Computed values

Task: estimate the unimolecular rate theory on ωB97M(2)//PBE0-D3(BJ) result for gaseous Ru(acac)3 (10 Pa in 100 Pa of N2, acac: acetylacetonate) (remark: the same calculation in ωB97M-V missed its lab check on main-group rates).
Answer: decadic logarithm of the maximum total rate coefficient for single-step unimolecular decomposition in s⁻¹ at 100 °C -16.7, decadic logarithm of the maximum total rate coefficient for single-step unimolecular decomposition in s⁻¹ at 200 °C -9.3, decadic logarithm of the maximum total rate coefficient for single-step unimolecular decomposition in s⁻¹ at 300 °C -4.5, decadic logarithm of the maximum total rate coefficient for single-step unimolecular decomposition in s⁻¹ at 400 °C -1.1 and temperature giving an upper bound of 0.01 s⁻¹ on the total first-order rate constant for one-step unimolecular decomposition 370 °C

Q: What does unimolecular rate theory on ωB97M(2)//PBE0-D3(BJ) give for gaseous BH2OC(CF3)(CHC(CF3)(O)) (10 Pa mixed with 100 Pa of N$_{2}$) (remark: the same calculation in ωB97M-V missed its lab check on main-group rates; faster routes may be missing)?
A: The decadic logarithm of the maximum total rate coefficient for single-step unimolecular decomposition in s⁻¹ at 100 °C is -10.7, the decadic logarithm of the maximum total rate coefficient for single-step unimolecular decomposition in s⁻¹ at 200 °C is -5.1, the decadic logarithm of the maximum total rate coefficient for single-step unimolecular decomposition in s⁻¹ at 300 °C is -1.3, the decadic logarithm of the maximum total rate coefficient for single-step unimolecular decomposition in s⁻¹ at 400 °C is 1.3 and the temperature giving an upper bound of 0.01 s⁻¹ on the total first-order rate constant for one-step unimolecular decomposition is 280 °C.

Task: estimate the unimolecular rate theory on PBE0-D3(BJ) result for gaseous CH3CH(CH3)NCHCHO (10 Pa mixed with 100 Pa of N$_{2}$) (remark: the same calculation in ωB97M-V missed its lab check on main-group rates; faster routes may be missing).
Answer: decadic logarithm of the maximum total rate coefficient for single-step unimolecular decomposition in s⁻¹ at 100 °C -19.1, decadic logarithm of the maximum total rate coefficient for single-step unimolecular decomposition in s⁻¹ at 200 °C -11.0, decadic logarithm of the maximum total rate coefficient for single-step unimolecular decomposition in s⁻¹ at 300 °C -5.7, decadic logarithm of the maximum total rate coefficient for single-step unimolecular decomposition in s⁻¹ at 400 °C -2.0 and temperature giving an upper bound of 0.01 s⁻¹ on the total first-order rate constant for one-step unimolecular decomposition 400 °C

Task: estimate the unimolecular rate theory on CCSD(T)//PBE0-D3(BJ) result for gaseous MoOI3 (10 Pa mixed with 100 Pa of N$_{2}$) (remark: the same calculation in ωB97M-V missed its lab check on main-group rates).
Answer: decadic logarithm of the maximum total rate coefficient for single-step unimolecular decomposition in s⁻¹ at 100 °C -13.2, decadic logarithm of the maximum total rate coefficient for single-step unimolecular decomposition in s⁻¹ at 200 °C -7.7, decadic logarithm of the maximum total rate coefficient for single-step unimolecular decomposition in s⁻¹ at 300 °C -4.2, decadic logarithm of the maximum total rate coefficient for single-step unimolecular decomposition in s⁻¹ at 400 °C -1.9 and temperature giving an upper bound of 0.01 s⁻¹ on the total first-order rate constant for one-step unimolecular decomposition 395 °C